| compound | symmetry | case | functional | workfunction [eV] |
|---|---|---|---|---|
| Ti3CoS6 | R-3 | (11-20) face | DFT (r2SCAN) | 5.43 |